Simulation summary

Mg5Zr2Ta2 in Immm
functional: PBEsol
ΔE_f: 0.12 eV atom⁻¹

Al3PtTi2 in P6_3/mmc
functional: r2SCAN
ΔE_f: -0.78 eV atom⁻¹

ordered Ta0.5Nb0.5P2 in P-1
functional: MACE-MPA-0 (machine-learned potential)
ΔE_f: -0.66 eV atom⁻¹

BiPt4Sb3Se4 in Cm
functional: LDA
remark: doubtful: it includes the strain energy of another functional's geometry
ΔE_f: -0.31 eV atom⁻¹

Zn4La3Mg in R-3m
functional: PET-OMat-S (machine-learned potential)
ΔE_f: -0.29 eV atom⁻¹

CaIn2 in P63/mmc
functional: r2SCAN
ΔE_f: -0.59 eV atom⁻¹

Zn2AgPd6 in Fmmm
functional: HSE06
remark: doubtful: it includes the strain energy of another functional's geometry
ΔE_f: -0.39 eV atom⁻¹

Al7Cu2Ni3Pt2 in Amm2
functional: vdW-DF2
remark: doubtful: it includes the strain energy of another functional's geometry
ΔE_f: -0.53 eV atom⁻¹

ZnTiHf3 in Cmcm
functional: BEEF-vdW
remark: doubtful: it includes the strain energy of another functional's geometry
ΔE_f: -0.03 eV atom⁻¹

PtCs2SSe in Imm2
functional: PBEsol
ΔE_f: -0.95 eV atom⁻¹

In2GaAs2Sb in P-3m1
functional: HSE06
remark: doubtful: it includes the strain energy of another functional's geometry
ΔE_f: -0.03 eV atom⁻¹

Pt4RhV5 in P4/mmm
functional: vdW-DF3-opt1
remark: doubtful: it includes the strain energy of another functional's geometry
ΔE_f: -0.53 eV atom⁻¹

GaRh3 in Pmmn
functional: LDA
remark: doubtful: it includes the strain energy of another functional's geometry
ΔE_f: -0.28 eV atom⁻¹

YIr3AlB in P63/mmc
functional: PBEsol
ΔE_f: -0.55 eV atom⁻¹

Al4Pt9Pd3 in Amm2
functional: r2SCAN
remark: doubtful: it includes the strain energy of another functional's geometry
ΔE_f: -0.72 eV atom⁻¹

PtNb2 in I4/mcm
functional: PBEsol
ΔE_f: -0.40 eV atom⁻¹

Al2GaRhSc3Ge2 in Amm2
functional: SevenNet-0 (machine-learned potential)
ΔE_f: -0.85 eV atom⁻¹

Al2Nb3C in P4_132
functional: LDA
ΔE_f: -0.51 eV atom⁻¹

BaHOBr in Pnma
functional: SevenNet-l3i5 (machine-learned potential)
ΔE_f: -2.04 eV atom⁻¹

PdBaSi3 in I4mm
functional: PBEsol
ΔE_f: -0.59 eV atom⁻¹

Ni6ZrSi6 in P6/mmm
functional: MACE-MPA-0 (machine-learned potential)
ΔE_f: -0.58 eV atom⁻¹

NbTaPtS4Se2 in Cm
functional: LDA
ΔE_f: -1.02 eV atom⁻¹

WNb4Ge3 in I4/mcm
functional: vdW-DF2
remark: doubtful: it includes the strain energy of another functional's geometry
ΔE_f: -0.10 eV atom⁻¹

MgGe2O5 in Pbam
functional: r²SCAN+rVV10
remark: doubtful: it includes the strain energy of another functional's geometry
ΔE_f: -2.18 eV atom⁻¹